Simulation summary

When Ba₃Ir₄In₄ intermetallic (I4̄3m, No. 217) is calculated with DFT (r2SCAN), the abs(CQ) for Ir is 252 MHz and the Ir NQR frequency ν_NQR (highest line) is 126 MHz. When ScRhAuZn intermetallic (I4̄m2, No. 119) is calculated with DFT (r2SCAN), the gold electric field gradient (Vzz) is 14.6 ×10²¹ V/m², the asymmetry parameter η of the Au EFG tensor is 0.00, the abs(CQ) for Au is 193 MHz and the Au NQR frequency ν_NQR (highest line) is 96.5 MHz.